Simulation summary

Compound, Space group, Theory, Result, lab value
anti-K2NiF4-type Sr₄Sb₂O, -, GGA-PBE, density 4.646 g/cm³; mean distance to the nearest neighbour 2.872 Å; lattice constant a 5.007 Å; lattice constant c 17.39 Å; mean distance from the Sr site to its first shell of neighbours 2.647 Å, -
rock salt cadmium(II) telluride, Fm-3m, r²SCAN, density 7.062 g/cm³; mean distance to the nearest neighbour 3.044 Å; lattice constant a 6.089 Å; mean distance from the Cd site to its 6 nearest neighbours 3.044 Å, "CdTe (cubic, F-43m): density = 5.85 g/cm³"